DFT results

When [Bi(CH$_{3}$N$_{5}$)$_{2}$(OH)$_{2}$(H$_{2}$O)$_{2}$]+ in aqueous media (octahedral, singlet, ligand bound by 2 ring N, protonated at ring N ×2; ligand, in any protonation state: 5-aminotetrazolate) is calculated with B3LYP-D4/C-PCM with 12 explicit outer waters, the mean bond length from Bi to the ligand's ring N is 2.522 Å, the mean bond length from Bi to hydroxide is 2.195 Å, the mean bond length from Bi to water is 2.803 Å, the number of hydrogen bonds donated to the outer waters is 8 and the number of hydrogen bonds accepted from the outer waters is 8.